Simulation summary

the transition state of the gas-phase ligand exchange Mo(CH2CHCH2)Cp(CO)2 + Al(C2H5)3 → Mo(C2H5)Cp(CO)2 + Al(CH2CHCH2)(C2H5)2 (S = 0 pathway) was studied in ωB97X-D3(BJ), where its r(Mo–C) for the bond being broken equals 2.23 Å, its Mo–C Mayer BO (bond being broken) equals 1.07, its r(Al–C) for the bond being broken equals 1.98 Å, its Al–C Mayer BO (bond being broken) equals 0.99, its forming Mo–C bond length equals 3.53 Å and its Mayer bond order of the forming Mo-C bond equals 0.03.